DFT results

OH-terminated amorphous SiO2 (4.1 OH nm⁻²), Si atom (in C4H12NSi; bonded to 2 H and N, and to O of the surface) of the adsorbed product of the step O-H* + SiH2(NEt2)2 → O-SiH2(NEt2)* + HNEt2, adsorbate coverage of 0.69 per nm² by HSE06 ΔSCF on r²SCAN+rVV10 geometries (remark: not checked against measurements; one small patch, and a learned potential made the glass; the surface is metastable, as it has a lower form; the product may have lower forms) → core-level Si 2p3/2 binding-energy shift (relative to Si bonded to 2 H and 2 N in gaseous SiH2(NEt2)2) 1.31 eV